- HfPN3 (C2/c): r2SCAN hole mass (at 17° from c) 0.74 m_e, hole mass (along b) 1.7 m_e, hole mass (at 17° from the normal to the bc plane) 4.5 m_e
- Y6Ag2Al (Immm): r2SCAN mean Bader charge (Y) 1.07 e, mean Bader charge (Ag) -1.98 e, mean Bader charge (Al) -2.48 e
- GeV2S4 (C2/m): r2SCAN mean Bader charge (Ge) 0.99 e, mean Bader charge (V) 1.48 e, mean Bader charge (S) -0.99 e
- BaInGe2 (Pnma): r2SCAN permittivity at 633 nm (ε1) 8.5, permittivity at 633 nm (ε2) 24
- Pd7GaTe2 (I4/mmm): r2SCAN (remark: metallic, and in good metals electrons carry most of the heat) bulk over shear modulus 4.47, longitudinal sound speed 4.13 km/s, transverse sound speed 1.71 km/s, mean sound speed 1.94 km/s, Debye temperature 221 K, minimum lattice thermal conductivity 0.62 W/(m K)
- PbAlSbO6 (P-31c): r2SCAN nearest neighbours (Al–O) 1.90 Å, nearest neighbours (Sb–O) 1.98 Å, nearest neighbours (Pb–O) 2.20 Å
- LiIn(SeO4)2 (C2/m): r2SCAN nearest neighbours (Se–O) 1.60 Å, nearest neighbours (Li–O) 1.98 Å, nearest neighbours (In–O) 2.13 Å
- SrCa4Mg (Pmma): r2SCAN magnetisation 0.005 T, spin polarisation at Fermi level -1 %
- MnPd6Pt (Fm-3m): r2SCAN states at the Fermi level per eV per atom of its element (Mn 3d) 0.083, states at the Fermi level per eV per atom of its element (Pd 4d) 0.99, states at the Fermi level per eV per atom of its element (Pt 5d) 1.16
- FeNi5Pt6 (Cmmm): r2SCAN plasma frequency 6.02 eV, rms Fermi velocity 4.77 ×10⁵ m/s, resistivity times mean free path 8.32 ×10⁻¹⁶ Ω m², lowest plasma frequency 5.58 eV, highest plasma frequency 6.26 eV, resistivity times mean free path along best axis 7.73 ×10⁻¹⁶ Ω m²
- BaSr3Sb2O (I4mm): r2SCAN+rVV10 shifted to the HSE06 gap refractive index at long wavelengths 2.73, electronic permittivity 7.43, refractive index at 589 nm 3.13, birefringence at long wavelengths 0.084, birefringence at 589 nm 0.005, onset of direct absorption at 1 per μm 1.37 eV
- Sr2AgIn3Al4 (P-4m2): r2SCAN mean interband ε2 from 800 to 2500 nm 25
- NaMnTeO6 (P-31c): r2SCAN nearest neighbours (Mn–O) 1.86 Å, nearest neighbours (Te–O) 1.93 Å, nearest neighbours (Na–O) 2.43 Å
- IrPdIn2 (P4/mmm): r2SCAN resistivity times mean free path along worst axis 16.7 ×10⁻¹⁶ Ω m²
- Y3Ru2 (I4/mmm): r2SCAN+rVV10 wavelength (dip in reflectance) 440 nm, reflectance (dip in reflectance) 41 %
- Y4BiS2 (Cmcm): r2SCAN+rVV10 width of hyperbolic range 0.00 eV, mean interband ε2 from 800 to 2500 nm 31
- Ni3Fe2V(PO4)6 (R3): r2SCAN+U states at the Fermi level 0.18 per eV per atom
- Hf3Rh5 (Pbam): r2SCAN states at the Fermi level per eV per atom of its element (Hf 5d) 0.28, states at the Fermi level per eV per atom of its element (Rh 4d) 0.33
- Fr2TlAsCl6 (Fm-3m): HSE06 theoretical least direct gap 1.91 eV, theoretical band gap with spin-orbit coupling 1.40 eV, theoretical least direct gap with spin-orbit coupling 1.40 eV
- K5CrCl8 (Cmmm): HSE06 theoretical least direct gap 4.34 eV
- Hf2FeZn (P4/mmm): r2SCAN reflectance (450 nm) 48 %, reflectance (550 nm) 44 %, reflectance (633 nm) 46 %, reflectance (650 nm) 46 %
- Sc6CoSn2 (P-62m): r2SCAN electrons per atom (filled shells, Sc 3d) 1.8, band centre from the Fermi level (filled shells, Sc 3d) -1.40 eV, electrons per atom (filled shells, Co 3d) 7.9, band centre from the Fermi level (filled shells, Co 3d) -1.70 eV, electrons per atom (filled shells, Sn 5s) 1.4, band centre from the Fermi level (filled shells, Sn 5s) -7.79 eV
- YSc2Au (Immm): r2SCAN states at the Fermi level per eV per atom of its element (Y 4d) 0.79, states at the Fermi level per eV per atom of its element (Sc 3d) 0.92, states at the Fermi level per eV per atom of its element (Au 5d) 0.081
- CsTlCO3 (C2/m): r2SCAN field gradient Vzz (Cs) 8.59 ×10²¹ V/m², field gradient's asymmetry (Cs) 0.59, quadrupole coupling size (Cs) 0.712 MHz, highest NQR line (Cs) 0.147 MHz, field gradient Vzz (Tl) -13.1 ×10²¹ V/m², field gradient's asymmetry (Tl) 0.26
- NiSnTe (Pmn21): r2SCAN states at the Fermi level 0.37 per eV per atom
- Cs3PdCl7 (P4/mbm): r2SCAN+rVV10 volume 31.1 Å³ per atom
- LaPdAg2 (Cmcm): r2SCAN plasma frequency 3.66 eV, rms Fermi velocity 5.35 ×10⁵ m/s, resistivity times mean free path 20.5 ×10⁻¹⁶ Ω m², lowest plasma frequency 2.38 eV, highest plasma frequency 4.26 eV, resistivity times mean free path along best axis 15.5 ×10⁻¹⁶ Ω m²
- Y2RuGeSi (C2/m): HSE06 theoretical band gap 0.00 eV
- SrCaMgAs2 (Cmc21): r2SCAN+rVV10 electrons per atom (filled shells, As 4s) 1.8, band centre from the valence band top (filled shells, As 4s) -9.85 eV, electrons per atom (filled shells, As 4p) 5.0, band centre from the valence band top (filled shells, As 4p) -1.69 eV
- Ba2HfTe2S2 (I4/mmm): r2SCAN+rVV10 electron effective mass 0.30 electron masses
- CsCuAmS3 (Cmcm): r2SCAN+rVV10 nearest neighbours (Cu–S) 2.27 Å, nearest neighbours (Am–S) 2.69 Å, nearest neighbours (Cs–S) 3.48 Å
- ScCoPtAl (F-43m): r2SCAN states at Fermi level with spin-orbit coupling 0.26 per eV per atom, cohesive energy with spin-orbit coupling 5.24 eV/atom